Simulation summary

Nb3CrAl2C2 (P3m1), neutral C vacancy (VC) (next to 6 Nb), 32-atom supercell, elemental reference states; PET-MAD-S 1.6 (machine-learned potential); E_f 2.38 eV